Computed values

Formula; System; Functional; Mean length of the stretching bonds [Å]; Cartesian force constant between the bond's two atoms (along the bond) [eV/Å²]
hydroxylated (101) face of α-cristobalite SiO2 with 4.9 OH nm⁻² present as single silanols; band of the Si-O stretch of OH bonded to Hf and Si (one mode per cell) at the reacting site before the step O-HfCl3* + H2O → O-HfCl2(OH)* + HCl (earlier: HfCl4 binds at O-H and loses Cl as HCl), 1.6 nm² cell; r2SCAN+rVV10; 1.675; 18.7